First-principles data

crystal; symmetry; system; theory; result
ordered Al0.5In0.5GaO3; R3, No. 146; -; r²SCAN; "a-axis lattice constant 5.062 angstrom; cell length c 13.63 angstrom"
ordered ZrSnS3.5Se0.5; Cm, No. 8; -; r²SCAN; "a-axis lattice constant 12.92 angstrom; b-axis lattice constant 7.426 angstrom; cell length c 7.388 angstrom"
ordered PbS0.8Se0.2; P-1, No. 2; -; GGA-PBE; "a-axis lattice constant 4.279 angstrom; b-axis lattice constant 7.402 angstrom; cell length c 9.575 angstrom; ρ_calc 7.449 g/cm^3; ⟨d_NN⟩ 3.003 angstrom; average distance from Se to its 6 nearest neighbors 3.079 angstrom"
Sn3ZnO4; I4mm, No. 107; -; PBE+D3(BJ); "a-axis lattice constant 5.442 angstrom; cell length c 9.213 angstrom; ρ_calc 5.910 g/cm^3; ⟨d_NN⟩ 2.102 angstrom; mean interlayer spacing ⟨d⟩ 4.606 angstrom"
Li3PSe4; I-42m; Pb substituting for Li (site 2 of 2), 1 in 12; GGA-PBE; "a-axis lattice constant 5.968 angstrom; cell length c 11.14 angstrom; average bond length at the dopant site (4 nearest neighbors) 2.928 angstrom; relative change in volume per atom 4.993 %"
Cs2AgGaCl6; P-3m1, No. 164; -; GGA-PBE; "a-axis lattice constant 7.382 angstrom; cell length c 6.729 angstrom; ρ_calc 3.431 g/cm^3; ⟨d_NN⟩ 2.708 angstrom; shortest nearest-neighbor distance 2.419 angstrom"
ordered In0.5Al0.5As0.25Sb0.75; Pmm2, No. 25; Cd atom occupying an In lattice site (CdIn) (next to 2 As and 2 Sb), 1 of 8 replaced; GGA-PBEsol; "a-axis lattice constant 4.334 angstrom; b-axis lattice constant 4.412 angstrom; cell length c 12.56 angstrom; average bond length at the dopant site (4 nearest neighbors) 2.710 angstrom; relative change in volume per atom -0.372 %"
TaSiC2; R3m, No. 160; -; r²SCAN; "a-axis lattice constant 3.203 angstrom; cell length c 16.60 angstrom; ρ_calc 7.876 g/cm^3; ⟨d_NN⟩ 1.961 angstrom; shortest nearest-neighbor distance 1.923 angstrom"